Calculated properties

Ga3NAs2 in P3m1, (11-20) surface, 3.7 Å film by DFT (PBEsol) => surface energy 0.26 J/m²
Ge2SiC (11-20) surface in P3m1, thickness t = 5.2 Å by DFT (PBEsol) => surface energy 0.71 J/m²